Calculated properties

Within r²SCAN+rVV10, RbAmGeS$_{4}$ (space group P2$_{1}$) is found to have a quadrupole coupling size (Ge) of 12.2 MHz and a highest NQR line (Ge) of 1.97 MHz. Sr$_{3}$Rh$_{2}$Sb$_{4}$ (space group C2/m) was studied in r²SCAN+rVV10, where its colour CIELAB (L*) equals 73, its colour CIELAB (a*) equals 0.00, its colour CIELAB (b*) equals 6 and its colour CIELAB (C*) equals 6. Within r2SCAN, ThMn12-type TiBe$_{12}$ is found to have a shear modulus of 144 GPa, a Young's modulus of 315 GPa, a Poisson ratio of 0.09, a density of 2.33 g/cm³, a hydrostatic bulk modulus of 129 GPa and a universal anisotropy index of 0.10. In experiments on it, the shear modulus is 128 GPa (D2b), the Young's modulus is 282 GPa (D2b), the Poisson's ratio is 0.099 (D2b), the density is 2.28 g/cm³ (ceramic) and the bulk modulus is 134 GPa (298 K, adiabatic). Within r²SCAN+rVV10, C$_{6}$H$_{18}$N$_{4}$O$_{7}$S$_{2}$ (space group P$\bar{1}$) is found to have a hole mass (along a) of 13 m_e. Rh$_{6}$IrGa (space group P4/mmm) was studied in r2SCAN, where its absorption of a small sphere in water (400 to 700 nm) equals 8.2 μm²/μm³ and its absorption of a small sphere in water (700 to 1350 nm) equals 1.7 μm²/μm³. Cs$_{3}$Ce$_{2}$DyS$_{6}$ (space group C2/m) was studied in r²SCAN+rVV10, where its electron density of states mass equals 0.86 m_e, its effective density of conduction states at 300 K equals 2e+19 per cm³, its distance to the next conduction band of its spin equals 0.25 eV, its distance to the conduction bottom of the other spin equals 0.09 eV, its hole density of states mass equals 14 m_e and its effective density of valence states at 300 K equals 1.3e+21 per cm³. Within r²SCAN+rVV10, CaSb$_{2}$P (space group P4mm) is found to have an interband ε2 (3 eV) of 11 and an interband ε2 (5 eV) of 9.6. Within r²SCAN+rVV10, C$_{7}$H$_{7}$NS$_{4}$W (space group P$\bar{1}$) is found to have an energy above hull of 172 meV/atom, a cohesive energy of 4.92 eV/atom, a density of 2.71 g/cm³ and a formation energy with spin-orbit coupling of -0.121 eV/atom. BaCeCuTeS$_{2}$ (space group Cmcm) was studied in r²SCAN+rVV10, where its formation energy equals -1.76 eV per atom. Hf9Mo4Fe (space group P63/mmc) was studied in r2SCAN, where its formation energy equals -0.09 eV per atom. K$_{3}$Ho$_{2}$YO$_{6}$ (space group C2/m) was studied in HSE06 (remark: 4f levels left out), where its calculated least direct gap equals 5.71 eV. MgZr$_{2}$Ni (space group P4mm) was studied in r2SCAN, where its volume equals 19.2 Å³ per atom. Within HSE06, Cs$_{3}$U$_{2}$Ge$_{2}$O$_{11}$ (space group P2$_{1}$/c) is found to have a calculated band gap of 3.10 eV. ZrCuAl (space group Imma) was studied in r2SCAN, where its volume equals 16.2 Å³ per atom. Within r2SCAN, NbV2Ir (space group Ama2) is found to have a formation energy of -0.48 eV per atom. Within r2SCAN, Ba2Zn2P2O (space group C2/m) is found to have an elastic constant (C44) of 34.3 GPa, an elastic constant (C55) of 38.2 GPa, an elastic constant (C66) of 33.0 GPa, an elastic constant (C15) of 0.8 GPa, an elastic constant (C25) of 10.4 GPa and an elastic constant (C35) of -1.2 GPa. Rh$_{4}$AgZn$_{5}$ (space group P4/mmm) was studied in r2SCAN, where its field gradient Vzz (Ag) equals -5.64 ×10²¹ V/m² and its field gradient's asymmetry (Ag) equals 0.00. NaCrHfS$_{4}$ (space group P2/m) was studied in r2SCAN, where its field gradient Vzz (Na) equals -0.57 ×10²¹ V/m², its field gradient's asymmetry (Na) equals 0.28, its quadrupole coupling size (Na) equals 1.44 MHz, its highest NQR line (Na) equals 0.729 MHz, its field gradient Vzz (Cr) equals 1.25 ×10²¹ V/m² and its field gradient's asymmetry (Cr) equals 0.92. Within r²SCAN+rVV10, RbNa$_{2}$ScCl$_{6}$ (space group C2) is found to have an electrons per atom (filled shells, Rb 4p) of 6.0, a band centre from the valence band top (filled shells, Rb 4p) of -8.28 eV, an electrons per atom (filled shells, Sc 3d) of 1.5, an electrons per atom (filled shells, Cl 3p) of 5.6 and a band centre from the valence band top (filled shells, Cl 3p) of -0.95 eV. Within r²SCAN+rVV10, CuC$_{10}$N$_{4}$H$_{4}$S$_{4}$Cl$_{2}$ (space group P$\bar{1}$) is found to have an electron density of states mass of 14 m_e, an effective density of conduction states at 300 K of 1.3e+21 per cm³, a distance to the next conduction band of its spin of 0.98 eV, a hole mass of 8.9 m_e, a hole density of states mass of 8.0 m_e and an effective density of valence states at 300 K of 5.7e+20 per cm³. Within r2SCAN, SrAu$_{2}$Ga$_{5}$ (space group C2/m) is found to have a formation energy of -0.39 eV per atom. Mn$_{2}$Cm$_{2}$O$_{7}$ (space group Fd$\bar{3}$m) was studied in r²SCAN+U, where its absorption of a small sphere in water (400 to 700 nm) equals 11 μm²/μm³ and its absorption of a small sphere in water (700 to 1350 nm) equals 4.9 μm²/μm³. La$_{4}$FeOS$_{6}$ (space group P6$_{3}$mc) was studied in r²SCAN shifted to the HSE06 gap, where its calculated onset above band gap equals 0.08 eV, its onset of direct absorption at 10 per μm equals 2.75 eV, its direct absorption at 589 nm equals 0.00 per μm and its efficiency of an ideal solar cell 0.5 μm thick by direct absorption equals 5.9 %. La$_{2}$Mg$_{3}$SiP$_{6}$ (space group Pnma) was studied in r2SCAN, where its nearest neighbours (P–P) equals 2.22 Å, its nearest neighbours (Si–P) equals 2.26 Å, its nearest neighbours (Mg–P) equals 2.53 Å and its nearest neighbours (La–P) equals 2.94 Å.